Simulation summary

We ran DFT (r2SCAN) on B at the coincidence interface of Cu(111) with Ta-terminated trigonal Ta2N(0001) (one solute atom per 0.72 nm², matched at 13:9 surface cells, rotated by 13.9°, Ta2N strained by -1.2% and -1.2%) (remark: not checked against measurements; an idealized interface, with no sites tried inside the Ta2N) and found that its segregation energy at the most stable site, relative to an interstitial site in bulk Cu (negative = favorable segregation) is -1.56 eV.
We ran RPBE on N at the coincidence interface of Cu(111) with N-terminated wurtzite AlN(000-1) (Γ = 1/0.72 atoms/nm², 13:9 interface supercell, twisted by 13.9°, AlN lattice strained -2.2% and -2.2%) (remark: not checked against measurements; an idealized interface, with no sites tried inside the AlN; the cell's two interfaces act on each other across the thin layer) and found that its segregation energy at the most stable site, relative to an interstitial site in bulk Cu (negative = favorable segregation) is -0.50 eV.